Crystal & Symmetry & experiment & Method & Result \\
\hline
BaAuGe & P-6m2 & - & DFT-r2SCAN & density 7.97 g/cm³; cohesive energy 3.84 eV/atom; states at Fermi level 0.79 per eV per atom \\
Nb$_{2}$ReRu & Fm$\bar{3}$m & - & DFT-r2SCAN & density 12.27 g/cm³; cohesive energy 6.97 eV/atom; states at Fermi level 0.74 per eV per atom \\
YGaTe$_{2}$ & R$\bar{3}$m & - & DFT-r2SCAN & density 5.47 g/cm³; energy above competing phases 100 meV/atom; cohesive energy 3.95 eV/atom \\
Ti$_{2}$Ag & I4/mmm & - & DFT-r2SCAN & density 6.60 g/cm³; energy above competing phases -7 meV/atom; cohesive energy 4.12 eV/atom; states at Fermi level 0.54 per eV per atom \\
MgAl$_{2}$S$_{4}$ & R$\bar{3}$m & - & r2SCAN+rVV10 & density 2.39 g/cm³; energy above competing phases 38 meV/atom; cohesive energy 4.46 eV/atom \\
Li$_{2}$TiO$_{3}$ & Immm & Li2TiO3 (C2/c): density 3.43 g/cm³ & DFT-r2SCAN & density 3.54 g/cm³ \\
Li$_{3}$PdH$_{4}$ & P$\bar{6}$m2 & - & DFT-PBEsol & density 3.28 g/cm³; states at Fermi level 0.05 per eV per atom \\
YbSiF$_{6}$ & R$\bar{3}$ & - & DFT-r2SCAN & density 4.84 g/cm³; cohesive energy 5.17 eV/atom \\
Li$_{2}$MgSn$_{2}$ & I4/mmm & - & DFT-PBE & density 4.38 g/cm³; energy above competing phases 61 meV/atom; cohesive energy 2.46 eV/atom; states at Fermi level 0.25 per eV per atom \\
Sr$_{2}$PmAlO$_{5}$ & P4mm & - & DFT-r2SCAN & density 5.86 g/cm³; energy above competing phases 4 meV/atom \\
CaSn$_{2}$Sb$_{2}$Te & P4/nmm & - & DFT-r2SCAN & density 5.94 g/cm³; energy above competing phases 65 meV/atom; cohesive energy 3.25 eV/atom; states at Fermi level 0.24 per eV per atom \\
CdTh(PO$_{4}$)$_{2}$ & Pc & - & DFT-r2SCAN & density 6.18 g/cm³; energy above competing phases 19 meV/atom; cohesive energy 5.82 eV/atom \\